Computed values

DFT-r2SCAN gives Cu2HgSiSeTe3 in Cm (-3.6% uniaxial strain along [100]) a volume of 26.2 Å³ per atom.

DD-r2SCANH gives sulvanite copper niobium sulfide in P-43m, cubic a calculated smallest direct gap of 3.416 eV.

rVV10 predicts that TiNi6P4 in P-6m2, hexagonal has a volume of 12.1 Å³ per atom.

r2SCAN+rVV10 predicts that FeScF6 in R-3 has a volume of 13.0 Å³ per atom.